r²SCAN gives Cl replacing Ni at the Σ7 (321) symmetric tilt boundary about [-111] in CsCl-type NiAl (Ni-site substitution, d = 0.2 Å from the GB plane, GB area per solute 0.92 nm²) (remark: not checked against measurements; the solute relaxes over 1 Å off that site) an E_seg relative to a substitutional site in bulk NiAl (negative if bound) of -1.59 eV.